Calculated properties

Cl diffusion along the coincidence interface of Cu(001) with TiN(001), matched at 13:9 surface cells, rotated by 33.7°, TiN strained by 1.5% and 1.5% | RPBE (remark: the same calculation in r2SCAN missed its lab check; an idealized interface; may depend on the cell's width) | activation energy difference relative to bulk diffusion, along the easiest direction: -0.61 eV | activation energy of the triple product sδD_gb minus that of bulk diffusion (easiest direction): -2.30 eV
clean monoclinic HfO₂(001) surface, surface Hf atom (bonded to 5 O, and to F of the adsorbate; 0.9 Å below the adsorbate-free surface's top heavy atom; one of 2 alike) beside reacted F2 (split into 2 × F (on Hf)), coverage 0.95 × 10¹⁴ cm⁻² | r²SCAN+rVV10 (remark: the surface is metastable, as it has a lower form; other products may be lower) | distance from Hf to its nearest bonded O neighbour: 1.96 Å | distance from Hf to its farthest bonded O neighbor: 2.26 Å | Hf(surface)-F(adsorbate) bond distance: 2.17 Å